DFT results

## La2Sn2O7 (lanthanum stannate) in #14
a fit to the RPA's screening (on r2SCAN's bands) results
inverse screening length: 1.32 Å⁻¹

## film of P-4m2 InGaSb2 (100) [zincblende (110)] on Ia-3 La2O3 (110)
r2SCAN+rVV10 results
interfacial work of separation: 0.528 J/m^2
shortest interfacial contact distance: 2.13 Å
interface dipole: 1.77 eV